reaction Ru(dmbd)(CO)3* → Ru(CO)3* + dmbd* on Ru(0001), dmbd: 2,3-dimethylbutadiene
functional: r2SCAN+rVV10//rev-vdW-DF2
remark: the same calculation in rev-vdW-DF2 missed its lab check; the path may rise further; only an estimate, as no saddle converged
energy of the transition state relative to the gas-phase reactant: -3.06 eV